First-principles data

γ-CuTi-type AgTi, +1.5% uniaxial strain along [100] by TPSS → DOS within ~0.2 eV of E_F 0.432 states/eV per atom, average electron speed at the Fermi level 4.297 10⁵ m/s, energy difference ΔE with respect to the unstrained lattice 1.799 meV per atom, axial stress under uniaxial loading (tensile positive) 2.297 GPa
VNb₃O₈ (#10), -1.5% biaxial strain in the (001) plane by PBE → a-axis length 4.758 Å, lattice constant b 2.940 Å, c-axis length 9.844 Å, mass density 5.519 g cm⁻³, mean nearest-neighbour (NN) spacing 1.988 Å, shortest V–neighbor distance in the first coordination shell 2.003 Å